{"compound": "Sr2MnReO6", "space_group": "Fm-3m", "system": "at 8 GPa", "method": "r²SCAN", "remark": "doubtful", "density of states within about 0.2 eV of the Fermi level [states/eV per atom]": 0.354, "spin polarisation near the Fermi level [%]": -20.07, "largest spin moment on one atom [μB]": 3.172}
{"compound": "Nb6Mo", "space_group": "C2/m, No. 12", "method": "PBEsol", "density of states within about 0.2 eV of the Fermi level [states/eV per atom]": 1.204}
{"compound": "Sc2TiO", "space_group": "P6_3/mmc, No. 194", "method": "LAK", "density of states within about 0.2 eV of the Fermi level [states/eV per atom]": 0.759}
{"compound": "D1a WNi4", "method": "LDA", "density of states within about 0.2 eV of the Fermi level [states/eV per atom]": 0.889}
{"compound": "In3Ga2As5", "space_group": "P4/mmm, No. 123", "system": "in the In3Ga2Sb5 lattice", "method": "HSE06", "remark": "doubtful", "density of states within about 0.2 eV of the Fermi level [states/eV per atom]": 0.287}
{"compound": "Ti2SnN", "space_group": "P63/mmc", "system": "+2% biaxial strain in the (0001) plane, other dimensions held", "method": "AM05", "density of states within about 0.2 eV of the Fermi level [states/eV per atom]": 0.708}
{"compound": "NiPtCuAl3", "space_group": "Pmm2, No. 25", "method": "PBEsol+SOC", "density of states within about 0.2 eV of the Fermi level [states/eV per atom]": 0.436}
{"compound": "ThCu2Sb2", "space_group": "P-3m1", "system": "+0.75% biaxial strain in the (0001) plane", "method": "PBEsol", "density of states within about 0.2 eV of the Fermi level [states/eV per atom]": 0.174, "energy relative to the unstrained cell [meV/atom]": 1.471, "mean in-plane stress, positive in tension [GPa]": 1.427}
{"compound": "Sc6C", "space_group": "P-31m, No. 162", "method": "r2SCAN+SOC", "density of states within about 0.2 eV of the Fermi level [states/eV per atom]": 1.583}
{"compound": "TlAlPAs", "space_group": "I4_1md, No. 109", "method": "PBEsol", "density of states within about 0.2 eV of the Fermi level [states/eV per atom]": 0.384}
{"compound": "MgAu2Ga", "space_group": "P6_3/mmc, No. 194", "method": "r²SCAN", "density of states within about 0.2 eV of the Fermi level [states/eV per atom]": 0.210}
{"compound": "CrPt2", "space_group": "Immm, No. 71", "method": "LDA", "remark": "not the ground state; doubtful", "density of states within about 0.2 eV of the Fermi level [states/eV per atom]": 0.873, "mean Fermi velocity [10⁵ m/s]": 3.620}